According to r²SCAN+rVV10, Ba8RhAs3Br4 (space group R-3m, No. 166) has an As 4p orbital occupancy per atom of 5.0, an occupied As 4p band center relative to the valence band maximum of -0.37 eV, a Br 4p orbital occupancy per atom of 5.8 and an occupied Br 4p band center relative to the valence band maximum of -4.14 eV.

At the r2SCAN meta-GGA level, CrNiP (space group Pnma, No. 62) shows a Cr 3d orbital occupancy per atom of 5.1, a centre of gravity of the occupied Cr 3d states with respect to the Fermi energy of -2.32 eV, a Ni 3d orbital occupancy per atom of 8.8, a centre of gravity of the occupied Ni 3d states with respect to the Fermi energy of -2.74 eV, a P 3p orbital occupancy per atom of 3.9 and a centre of gravity of the occupied P 3p states with respect to the Fermi energy of -5.50 eV.

According to r2SCAN meta-GGA, LaCu2Ge2 (space group P4/nmm, No. 129) has a Ge 4s orbital occupancy per atom of 1.5, a centre of gravity of the occupied Ge 4s states with respect to the Fermi energy of -8.59 eV, a Ge 4p orbital occupancy per atom of 3.1 and a centre of gravity of the occupied Ge 4p states with respect to the Fermi energy of -2.97 eV.

At the r2SCAN meta-GGA level, Ba3In9Bi2 (space group Immm) shows a Ba 5p orbital occupancy per atom of 6.0, a centre of gravity of the occupied Ba 5p states with respect to the Fermi energy of -14.13 eV, an In 5s orbital occupancy per atom of 1.3, a centre of gravity of the occupied In 5s states with respect to the Fermi energy of -5.30 eV, an In 5p orbital occupancy per atom of 2.2 and a centre of gravity of the occupied In 5p states with respect to the Fermi energy of -2.69 eV.